Crystal, System, Theory, Remark, ¹⁷O C_Q [MHz]
amorphous InGaZnO4 generated with a cooling rate of 270 K/ps, "O atom (bonded to 2 In, 1 Ga and 1 Zn; to 1 In, 1 Ga and 1 Zn without the defect; 3.74 Å from the defect) at an O vacancy holding two H (charge +2; as one H on metal and a hydroxyl; the missing O was bonded to 3 Zn; nearest metals Zn at 1.8 Å, Zn at 2.2 Å, Zn at 2.5 Å, Zn at 3.2 Å and In at 3.7 Å)", HSE06 on r2SCAN geometries, such values missed their lab check; a learned potential made the glass, 1.94